DFT results

formula  case  method  remark  result
hydroxylated monoclinic HfO2(001), with 7.6 bridging OH per nm², after adding 7.6 HF per nm²  one impact of a neutral 25 eV Ar atom, incident along the normal, on a line that passes 1.80 Å from H 0.1 Å above the top and 0.96 Å from F 0.9 Å below the top, slab at 0 K, depths below the host's highest atom, negative above it  r2SCAN molecular dynamics  one trajectory, not a mean  depth of the incident particle at 39.6 fs 0.66 Å; depth of the incident particle at 59.1 fs 1.15 Å; depth of the incident particle at 130.5 fs 0.46 Å; depth of the incident particle at 189.2 fs -0.75 Å; depth of the incident particle at 214.9 fs -1.35 Å; depth of the incident particle at 263.4 fs -2.56 Å
restructured a-Si₃N₄ with NH₂ and NH  one impact of a neutral 25 eV H atom, normal incidence, impact parameters 1.12 Å to N (4.2 Å deep) and 0.41 Å to Si (5.2 Å deep), slab at 0 K, depth measured from the topmost host atom, positive inward  r2SCAN molecular dynamics  the slab is thin for this impact; one trajectory, not a mean; a learned potential made the glass  depth of the incident particle at 0.1 fs -0.89 Å; depth of the incident particle at 1 fs -0.26 Å; depth of the incident particle at 2 fs 0.37 Å; depth of the incident particle at 2.9 fs 1.00 Å; depth of the incident particle at 3.8 fs 1.63 Å; depth of the incident particle at 4.7 fs 2.26 Å
clean (110) surface of tungsten  one impact of a neutral 25 eV Xe atom, incident at 90° to the surface plane, undeflected path 0.87 and 0.84 Å from W atoms at the top and 2.1 Å below it, respectively, target temperature 0 K, depth increasing inward from the highest host atom  r2SCAN molecular dynamics  one trajectory, not a mean  depth of the incident particle at 60.8 fs -1.37 Å; depth of the incident particle at 89 fs -1.39 Å; depth of the incident particle at 137.9 fs -2.43 Å; depth of the incident particle at 161.4 fs -3.01 Å; depth of the incident particle at 184.9 fs -3.59 Å; depth of the incident particle at 231.8 fs -4.76 Å
bare silicon (100) with p(2×2) dimer buckling  one impact of a neutral 25 eV Ar atom, 30° from the surface normal, b = 0.69 Å from Si (at the top) and b = 1.27 Å from Si (1.4 Å below top), T_slab = 0 K, depth below the uppermost host atom, negative above  r2SCAN molecular dynamics  one trajectory, not a mean  depth of the incident particle at 51.6 fs 0.24 Å; depth of the incident particle at 80.2 fs 0.78 Å; depth of the incident particle at 143.5 fs 0.32 Å; depth of the incident particle at 212.5 fs -1.24 Å; depth of the incident particle at 260.5 fs -2.34 Å
amorphous SiO₂ bearing 2.1 trimethylsiloxy (OSiMe3) groups and 2.1 OH groups per nm²  one impact of a neutral 25 eV Ar atom, θ = 0°, aim point 0.1 Å from the topmost Si atom, impact parameters 1.55 Å to H at 1.8 Å above the top and 1.67 Å to H at 1.9 Å above the top, T = 0 K, depth positive below the host's topmost atom and negative above  r2SCAN molecular dynamics  one trajectory, not a mean; a learned potential made the glass  depth of the incident particle at 1.2 fs -4.37 Å; depth of the incident particle at 7.1 fs -3.72 Å; depth of the incident particle at 13 fs -3.07 Å; depth of the incident particle at 19 fs -2.44 Å; depth of the incident particle at 26.7 fs -1.74 Å; depth of the incident particle at 31.1 fs -1.45 Å